DFT results

HfZrO4 in Pc, La on Zr's site, net spin 3 μB at charge +2 and 2 μB at charge +1 by HSE06 hybrid DFT (remark: the same atoms are lower as another defect; the spin is unsure; such values missed their lab check) → effective vibrational energy ħΩ of the charge +2 state along the +2/+1 configuration coordinate 28 meV, Franck–Condon relaxation energy in charge state +1 after a vertical transition from charge state +2 1.39 eV, mean number of phonons emitted (Huang–Rhys factor) on relaxing in charge state +1 from the charge +2 geometry 39, effective vibrational energy ħΩ of the charge +1 state along the +2/+1 configuration coordinate 31 meV